DSH gives Cl2FLu (C2/c) (at 8 GPa) a calculated band-gap energy of 7.89 eV.

HSE06 predicts that Al2LaPt2Sc (P-3m1) (at 12 GPa) has a softest optical mode frequency at q = 0 (negative if unstable) of 84.83 cm^-1.